With rev-vdW-DF2, we obtain for an adatom of Li on free-standing monolayer InSe (remark: a shallow level, mostly set by the cell's size; depends on the cell's size; such values missed their lab check) a (+1/0) level relative to the valence band maximum of 1.11 eV, a (+1/0) level's depth below the conduction band minimum of 0.35 eV and a charge-state transition energy E(+1/0) on the absolute vacuum scale of -5.04 eV.

Calculations on interstitial P in β-Si3N4 (space group P63/m) with r2SCAN with HSE06 band edges (remark: a lower state may be missing; the host's gap may be too narrow) yield a (+2/+1) level relative to the valence band maximum of 1.59 eV, a (+2/+1) level's depth below the conduction band minimum of 4.17 eV, a (+1/0) level relative to the valence band maximum of 2.49 eV, a (+1/0) level's depth below the conduction band minimum of 3.28 eV, a (0/-1) level relative to the valence band maximum of 3.21 eV and a (0/-1) level's depth below the conduction band minimum of 2.56 eV.

Calculations on Sn atom occupying the N lattice site of a freestanding h-BN single layer with rev-vdW-DF2 (remark: such values missed their lab check) yield a (+1/0) level relative to the valence band maximum of 0.68 eV, a charge-state transition energy E(+1/0) on the absolute vacuum scale of -5.30 eV, a (0/-1) level relative to the valence band maximum of 2.87 eV and a charge-state transition energy E(0/-1) on the absolute vacuum scale of -3.10 eV.

Calculations on C_{O} in hexagonal lanthanum sesquioxide (in its lowest form at each charge) with hybrid DFT (HSE06) (remark: not checked against measurements) yield a (-1/-2) level relative to the valence band maximum of 3.64 eV, a shift per unit pressure of the (-1/-2) defect level measured from the valence band edge, E_T − E_V of 24 meV/GPa and a pressure coefficient of the depth of the (-1/-2) charge transition level below the conduction band edge of -19 meV/GPa.

Calculations on Zn_{Ca} in alpha-calcium difluoride with DD-RSH-CAM (remark: the host's gap may be too wide) yield a (0/-2) level relative to the valence band maximum of 10.60 eV and a (0/-2) level's depth below the conduction band minimum of 2.74 eV.

Calculations on Bi on Hf's site in monoclinic HfO2 (space group P21/c) (net spin 0 μB at charge +1 and 1 μB at charge 0) with HISS (remark: one charge is never the lowest (negative U); this method missed its lab check) yield a (+1/0) level relative to the valence band maximum of 2.73 eV and a (+1/0) level's depth below the conduction band minimum of 3.85 eV.

With DD-RSH-CAM, we obtain for Ba_{W} in 2H-tungsten(IV) selenide (remark: not converged with the cell's size) a (0/-1) level relative to the valence band maximum of 0.43 eV and a (0/-1) level's depth below the conduction band minimum of 1.07 eV.

With rev-vdW-DF2, we obtain for H adatom on a freestanding GaTe monolayer (remark: the same atoms are lower as another defect; such values missed their lab check) a (+1/0) level relative to the valence band maximum of 0.97 eV, a (+1/0) level's depth below the conduction band minimum of 0.48 eV, a charge-state transition energy E(+1/0) on the absolute vacuum scale of -4.53 eV, a (0/-1) level relative to the valence band maximum of 1.21 eV, a (0/-1) level's depth below the conduction band minimum of 0.24 eV and a charge-state transition energy E(0/-1) on the absolute vacuum scale of -4.29 eV.